Computed values

At the r2SCAN level, Mn2Pt5Ga (space group Pbam) shows a theoretical E_g of 0.0 eV.